Formula  Symmetry  System  Theory  Remark  Result
gas-phase reaction La(iPrCp)3 + NH3 → La(iPrCp)2(NH2) + iPrCpH  -  -  ωB97M-V//PBE0-D3(BJ)  not checked against measurements  ΔH_rxn at 298 K 134.7 kJ mol⁻¹; ΔG_rxn at 298 K and 1 bar 113 kJ mol⁻¹; ΔG_rxn at 500 K and 1 bar 97 kJ mol⁻¹; ΔG_rxn at 700 K and 1 bar 81 kJ mol⁻¹
slab model of the orthorhombic Pca21 ZrO2 (101) surface (free-standing, 8 cation layers)  -  polar axis c, with 3 H2O taken up on each face per 37 Å² cell  PBEsol on r²SCAN+rVV10 geometries  not checked against measurements  ΔE_bulk of the parent phase relative to the m-phase (P21/c) 52.3 meV per cation
free pair of neutral krypton and gold atoms  -  lowest electronic state found, spin-unrestricted  scalar-relativistic r²SCAN  -  twice the total spin projection (2S_z) at 1.4 Å 1; twice the total spin projection (2S_z) at 1.5 Å 1; twice the total spin projection (2S_z) at 1.6 Å 1; twice the total spin projection (2S_z) at 1.8 Å 1; twice the total spin projection (2S_z) at 2 Å 1; twice the total spin projection (2S_z) at 2.2 Å 1
a shorted capacitor of tetragonal (P4mm) BaTiO3 (001) between Pt(001) electrodes  -  17 cation planes thick, ending in TiO2, fcc Pt strained to fit the film, abrupt single-domain model  spin-polarized r²SCAN+rVV10 on geometries relaxed without spin  the same calculation in r2SCAN+rVV10 missed its lab check; carriers spilled into the film in r2SCAN+rVV10, so barriers and fields reflect a pinned band edge, not the interface; includes any change in the interface's bonding  switching-induced shift of the electron injection barrier (P away from minus toward the electrode) 0.60 eV
cubic CoSi2  Fm-3m  point defect Mo_Si, rich limits set by the pure elements or spontaneous vacancies, ignoring other compounds  r2SCAN  not checked against measurements  dissolution energy of Mo from bulk Mo (Co-rich) 0.09 eV; dissolution energy of Mo from bulk Mo (Si-rich) 0.71 eV
gas-phase dissociation SiH2MeCl⁺ → SiH2Cl + CH3⁺  -  -  ωB97M-V//ωB97X-D3(BJ)  not checked against measurements  D(0 K) 3.21 eV
second transition state in the aqueous oxidation of the Si-Si bond of SiHF-Si on an edge of a ten-atom cage cut from silicon and capped with H, as on a (100) face (a cluster model of silicon) by peracetic acid  -  3 further explicit waters, etchant at 1 mol/L, multistep oxidation; at this point: Si-O forms, Si-Si breaks, O-O breaks and 2 H transfers  B3LYP-D4/C-PCM  a structure keeps a stray imaginary mode  Si-Si bond distance (bond to the leaving group) 2.450 Å; absolute value of the imaginary frequency 479 cm⁻¹
clean Ru(0001) surface  -  Si atom (bonded to H and 3 N) of intact adsorbed SiH(NMe2)3, coverage 0.99 per nm²  PBEsol ΔSCF on r²SCAN+rVV10 geometries  its lab check passed, but had no case like this; at best metastable, as a reacted form is lower  EB(Si 2p3/2) (EF = 0, calibrated to one experimental line) 102.03 eV
H-terminated Si(100)-(2×1) (one H per dimer atom)  -  Ge atom (in Cl3Ge; bonded to 3 Cl, and to Si of the surface) of reacted GeCl4 (split into Cl3Ge (on Si) and Cl (on Si)), coverage 0.85 per nm²  r²SCAN+rVV10  other products may be lower  shortest Ge–Cl bond length 2.15 Å; longest Ge–Cl bond 2.17 Å; Ge–Si(surf) bond length 2.41 Å; height h above the top non-H atom of the adsorbate-free slab 2.4 Å
reaction star-C4* → CCC* + C* on Si-terminated tetragonal WSi2(112)  -  star-C4: three bare carbon atoms around a fourth  harmonic transition-state theory on RPBE//rev-vdW-DF2  the surface itself rearranges  log10 k_fwd (s⁻¹) at 200 °C 6.7; log10 k_fwd (s⁻¹) at 300 °C 7.9; log10 k_fwd (s⁻¹) at 400 °C 8.8; base-10 logarithm of the per-site reverse rate constant in s⁻¹ at 300 °C and unit coverages 2.5
α-cristobalite SiO2(101) with 4.9 Si-H per nm²  -  etch step (*O)3SiH + HF(g) + NH3(g) → (*O)2SiHF + *OH + NH3(g) (HF breaking the Si-O back bond, with NH3 as the proton's relay), 1.63 nm² cell  HSE06-D3(BJ)//r²SCAN+rVV10  not checked against measurements; a better way to the gas may need less  energy required to desorb the volatile reaction product 0.61 eV
InH3⁻ + AsH3⁺ ion-pair channel of gas-phase InH3(AsH3) under electron impact  -  -  r²SCAN-D4//ωB97X-D3(BJ)  not checked against measurements  Eth (thermochemical, 0 K) 9.39 eV
OZn  -  point defect Se_O, charge +2, atom: Zn with 4 O at 1.91 to 2.18 Å, 1 Se at 2.61 Å and 2 Zn at 2.72 Å, 2.6 Å from the defect  PBEsol ΔSCF on r²SCAN geometries  such values missed their lab check, which had only other elements  Zn 2p XPS chemical shift relative to the defect-free host 1.26 eV
one Na atom on free-standing graphene with a single C vacancy whose 3 rim atoms are replaced by N  -  at the transition state for passing through  r²SCAN+rVV10  -  distance from the sheet's mid-plane 0.01 Å; net atomic charge of Na from Bader analysis 0.83 e; μ_Na (Hirshfeld) 0.00 μ_B; total magnetic moment 0 μ_B; shortest Na–N distance d_min 1.88 Å; shortest Na–C distance d_min 2.34 Å
N(CH3)2* adlayer on hexagonal MoSi2(10-11) (Si termination)  -  1.07 nm² cell  optB88-vdW//rev-vdW-DF2  not checked against measurements; the surface itself rearranges; at best metastable in rev-vdW-DF2; may be far too high, as forms that rebuild the surface were set aside  coverage-dependent average formation energy per adsorbate, θ = 7.5 nm⁻², relative to CH4, NH3 and H2 in the gas phase 2.32 eV
hexagonal CW  P-6m2  freestanding (0001) thin film (t = 4.97 nm), 35 atomic layers, both faces W-terminated  r2SCAN  -  N(EF) 0.152 states/(eV atom)